At the transition-state theory on rev-vdW-DF2//r2SCAN+rVV10 level, the reaction SiH3Cl → SiH3* + Cl* on bare Si(100), with buckled dimers (p(2×2)) (1.18 nm² cell, gas at 10 Pa) (remark: this method missed its lab check on sticking probabilities; a lower path may exist; with estimated vibrations) shows an activation energy of the reaction from the adsorbed state, from the local Arrhenius slope at 250 °C of 0.19 eV, a log10 of the rate constant from the adsorbed state in s⁻¹ at 250 °C of 9.9, a log10(k_−1/s⁻¹) for the reverse step at 250 °C of -6.1 and a lg of the reactive collision probability at the surface at 250 °C of -1.9. According to B2GP-PLYP-D3(BJ)//ωB97X-D3(BJ), the gas-phase dissociation ZnCl(StBu) → ZnCl + StBu (remark: not checked against measurements) has a bond cleavage energy at 0 K of 3.38 eV.